DFT results

With r2SCAN+D4, we obtain for BaZnCO3F2 in P63/m, No. 176 a static dielectric constant ε_0 of 10.0.